With rev-vdW-DF2, we obtain for adsorbed SiH₃I on Si/Ti-terminated Ti₅Si₃(0001) (remark: the program warned about an electronic state; an adsorbate has partly split) a shortest bond from adsorbate Si to surface Ti of 2.51 Å, a shortest bond from adsorbate H to surface Ti of 1.83 Å, a shortest bond from adsorbate I to surface Ti of 2.71 Å, a longest Si-H bond length within the adsorbate of 1.67 Å and a Si-I bond length within the adsorbate of 3.02 Å.

Calculations on SiFI2 adsorbed on Si-terminated C54-TiSi2(111) with rev-vdW-DF2 yield a shortest bond from adsorbate Si to surface Ti of 2.56 Å, a shortest bond from adsorbate Si to surface Si of 2.79 Å, a shortest bond from adsorbate I to surface Si of 2.99 Å, a F-Si bond length within the adsorbate of 1.63 Å and a longest Si-I bond length within the adsorbate of 2.64 Å.